Calculated properties

With r2SCAN shifted to the HSE06 gap+SOC, we obtain for BiTiO₃Cl (#12) a direct-transition absorption onset at α = 1 × 10⁴ cm⁻¹ of 3.83 eV, a computed absorption onset relative to the band gap of 0.20 eV, a direct-transition absorption onset at α = 10 × 10⁴ cm⁻¹ of 3.98 eV, a direct optical absorption coefficient α at λ = 589 nm of 0.00 per μm and an ideal solar cell efficiency for a 0.5 μm thick absorber with direct absorption only of 0.2 %.